First-principles data

Calculations on the SiGe (Ge content 25%)/Ge heterojunction on a (001) Si substrate with HSE06 + spin-orbit coupling yield a barrier height for electrons going from Si<sub>0.75</sub>Ge<sub>0.25</sub> to Ge of 0.316 eV, a barrier height for holes going from Si<sub>0.75</sub>Ge<sub>0.25</sub> to Ge of -0.796 eV, a computed energy gap of Si<sub>0.75</sub>Ge<sub>0.25</sub> of 0.935 eV and a computed energy gap of Ge of 0.455 eV.
With HSE06 + spin-orbit coupling, we obtain for the Si/SiGe (Ge content 6.25%) heterojunction on a (001) Si<sub>0.6875</sub>Ge<sub>0.3125</sub> substrate a barrier height for electrons going from Si to Si<sub>0.9375</sub>Ge<sub>0.0625</sub> of 0.0462 eV, a barrier height for holes going from Si to Si<sub>0.9375</sub>Ge<sub>0.0625</sub> of -0.0289 eV, a computed energy gap of Si of 0.918 eV and a computed energy gap of Si<sub>0.9375</sub>Ge<sub>0.0625</sub> of 0.935 eV.
With HSE06 + spin-orbit coupling, we obtain for the GaAs/In<sub>0.125</sub>Ga<sub>0.875</sub>As<sub>0.5625</sub>P<sub>0.4375</sub> heterojunction on a (001) GaAs substrate a barrier height for electrons going from GaAs to In<sub>0.125</sub>Ga<sub>0.875</sub>As<sub>0.5625</sub>P<sub>0.4375</sub> of 0.109 eV, a barrier height for holes going from GaAs to In<sub>0.125</sub>Ga<sub>0.875</sub>As<sub>0.5625</sub>P<sub>0.4375</sub> of 0.146 eV, a computed energy gap of GaAs of 1.30 eV and a computed energy gap of In<sub>0.125</sub>Ga<sub>0.875</sub>As<sub>0.5625</sub>P<sub>0.4375</sub> of 1.56 eV.
With HSE06 + spin-orbit coupling, we obtain for the GaAsSb (Sb content 93.75%)/AlGaSb (Al content 81.25%) heterojunction on a (001) GaSb substrate a barrier height for electrons going from GaAs<sub>0.0625</sub>Sb<sub>0.9375</sub> to Al<sub>0.8125</sub>Ga<sub>0.1875</sub>Sb of 0.520 eV, a barrier height for holes going from GaAs<sub>0.0625</sub>Sb<sub>0.9375</sub> to Al<sub>0.8125</sub>Ga<sub>0.1875</sub>Sb of 0.352 eV, a computed energy gap of GaAs<sub>0.0625</sub>Sb<sub>0.9375</sub> of 0.500 eV and a computed energy gap of Al<sub>0.8125</sub>Ga<sub>0.1875</sub>Sb of 1.37 eV.
Calculations on β-In0.25Ga1.75O3/β-Al1.25In0.25Ga0.5O3 on β-Al0.25Ga1.75O3(−201) with a dielectric-dependent hybrid + spin-orbit coupling yield a barrier height for electrons going from β-In<sub>0.25</sub>Ga<sub>1.75</sub>O<sub>3</sub> to β-Al<sub>1.25</sub>In<sub>0.25</sub>Ga<sub>0.5</sub>O<sub>3</sub> of 0.801 eV, a computed energy gap of β-In<sub>0.25</sub>Ga<sub>1.75</sub>O<sub>3</sub> of 4.90 eV and a computed energy gap of β-Al<sub>1.25</sub>In<sub>0.25</sub>Ga<sub>0.5</sub>O<sub>3</sub> of 5.99 eV.
Calculations on the InAlN (In content 12.5%)/In<sub>0.1875</sub>Al<sub>0.0625</sub>Ga<sub>0.75</sub>N heterojunction on a (0001) Al<sub>0.0625</sub>Ga<sub>0.9375</sub>N substrate with HSE06 + spin-orbit coupling yield a barrier height for electrons going from In<sub>0.125</sub>Al<sub>0.875</sub>N to In<sub>0.1875</sub>Al<sub>0.0625</sub>Ga<sub>0.75</sub>N of -1.07 eV, a computed energy gap of In<sub>0.125</sub>Al<sub>0.875</sub>N of 4.35 eV and a computed energy gap of In<sub>0.1875</sub>Al<sub>0.0625</sub>Ga<sub>0.75</sub>N of 2.65 eV.
Calculations on the β-(Al0.125Ga0.875)2O3/β-Al0.75In0.5Ga0.75O3 heterojunction on a (010) β-(Al0.125Ga0.875)2O3 substrate with a dielectric-dependent hybrid + spin-orbit coupling yield a barrier height for electrons going from β-(Al0.125Ga0.875)2O3 to β-Al0.75In0.5Ga0.75O3 of -0.308 eV, a computed energy gap of β-(Al0.125Ga0.875)2O3 of 5.31 eV and a computed energy gap of β-Al<sub>0.75</sub>In<sub>0.5</sub>Ga<sub>0.75</sub>O<sub>3</sub> of 4.95 eV.
Calculations on CdTe/CdSe0.125Te0.875 on CdTe(001) with HSE06 + spin-orbit coupling yield a barrier height for electrons going from CdTe to CdSe<sub>0.125</sub>Te<sub>0.875</sub> of -0.153 eV, a barrier height for holes going from CdTe to CdSe<sub>0.125</sub>Te<sub>0.875</sub> of 0.0283 eV, a computed energy gap of CdTe of 1.27 eV and a computed energy gap of CdSe<sub>0.125</sub>Te<sub>0.875</sub> of 1.14 eV.